tetragonal In2CuZr in P4/mmm, no. 123 (on the lattice of ZrAgIn2) was studied in LAK, where its N(E) within ~0.2 eV of EF equals 0.358 states/eV per atom and its ⟨vF⟩ equals 6.065 10⁵ m/s.